- a free-standing (0001) film of 7 cation layers cut from wurtzite (P63mc) ZnO, 2×2 cell, with 2 × (OH⁻ added on the positive face and H⁺ added on the negative face), doped with 1 Mg for Zn per 36 Å² cell, dopants in the middle layers: r2SCAN+rVV10 (remark: not checked against measurements) mean effective coordination number of Mg 4.0, mean bond length of Mg 1.956 Å, mean Bader charge of Mg 1.66 e, mean change in the bond vectors far from the dopants 0.00 Å
- slab model of the monoclinic Hf0.5Zr0.5O2 (001) surface (P21/c, free-standing, 6 cation layers), 2×1 lateral cell, Hf and Zr alternating plane by plane, bare surfaces, 1 Mg on Hf sites and 1 O vacancy per 53 Å² cell, dopants in the middle layers: r2SCAN+rVV10 (remark: not checked against measurements) mean effective coordination number of Mg 4.9, mean bond length of Mg 2.042 Å, mean Bader charge of Mg 1.69 e, shortest distance from Mg to O vacancy 2.27 Å, mean change in the bond vectors far from the dopants 0.14 Å